Calculated properties

Crystal	Case	Method	Remark	log10 of the rate constant for desorption in s⁻¹ at 200 °C	log10 of the rate constant for desorption in s⁻¹ at 300 °C	log10 of the rate constant for desorption in s⁻¹ at 400 °C
CH3N(CH3)CH2CH2NCH2/NiAl(100) (Al-terminated)	-	detailed balance with unit sticking on optB88-vdW//rev-vdW-DF2	the same calculation in rev-vdW-DF2 missed its lab check on binding energies	-16.2	-9.8	-5.3
AlBr2I adsorbed on Al-terminated D023-ZrAl3(110)	-	detailed balance with unit sticking on optB88-vdW//rev-vdW-DF2	the same calculation in rev-vdW-DF2 missed its lab check on binding energies	-7.9	-3.5	-0.5
Al(N(CH3)2)2Cp adsorbed on Al/Cu-terminated θ-CuAl2(101)	-	detailed balance with unit sticking on rev-vdW-DF2	this method missed its lab check on binding energies; the surface itself rearranges	-3.5	0.7	3.6
NHNH on Rh(100)	-	detailed balance with unit sticking on optB88-vdW//rev-vdW-DF2	the same calculation in rev-vdW-DF2 missed its lab check on binding energies	-13.8	-8.3	-4.5
NiCl2/Ni2Al3(10-11) (Al-terminated)	-	detailed balance with unit sticking on rev-vdW-DF2	this method missed its lab check on binding energies	-41.1	-31.1	-24.0
Al(iPr-amd)I2 adsorbed on Al/Cu-terminated η2-CuAl(001) (axes b < c < a)	iPr-amd: N,N'-diisopropylacetamidinate	detailed balance with unit sticking on r2SCAN+rVV10//rev-vdW-DF2	the same calculation in rev-vdW-DF2 missed its lab check on binding energies; some starts fell apart, so it may be short-lived	-1.4	2.3	4.8
SiH3F/HfSi(210) adsorption system (Si-terminated surface, crystal axes chosen so that b < c < a)	-	detailed balance with unit sticking on optB88-vdW//rev-vdW-DF2	the same calculation in rev-vdW-DF2 missed its lab check on binding energies	3.0	5.4	7.0
CH2CCHCCH/ScSi(010) (Sc/Si-terminated, axis convention c < a < b)	-	detailed balance with unit sticking on rev-vdW-DF2	this method missed its lab check on binding energies	-18.9	-12.2	-7.6